First-principles data

InAl$_5$As$_5$Sb (No. 8) | HSE06 | calculated smallest direct gap: 1.722 eV